Calculated properties

Formula  Symmetry  System  Functional  Result
Ni2CuSn  Ama2  (100) surface, 6.4 Å film  r2SCAN  density of states within about 0.2 eV of the Fermi level 0.609 states/eV per atom
B2 ScCd  Pm$\bar{3}$m  (110) surface plane, 7.4 Å thick  PBEsol  density of states within about 0.2 eV of the Fermi level 1.277 states/eV per atom
TaVRu2  P4/mmm  -  PBEsol  density of states within about 0.2 eV of the Fermi level 0.960 states/eV per atom; mean Fermi velocity 3.537 10⁵ m/s
B2 CoAl  -  -  vdW-DF-cx  density of states within about 0.2 eV of the Fermi level 0.410 states/eV per atom
ordered Sn$_{0.5}$Ge$_{0.5}$Sb  I$\bar{4}$2d  -  PBEsol  density of states within about 0.2 eV of the Fermi level 0.521 states/eV per atom
fluorite-type CoSi$_{2}$  -  (111) surface plane, 9.2 Å thick  PBEsol  density of states within about 0.2 eV of the Fermi level 0.694 states/eV per atom
MoP  P-6m2  (11-20) surface, 9.7 Å film  PBEsol  density of states within about 0.2 eV of the Fermi level 0.904 states/eV per atom
Ta3GeSi5  C2  -  PBE  density of states within about 0.2 eV of the Fermi level 0.372 states/eV per atom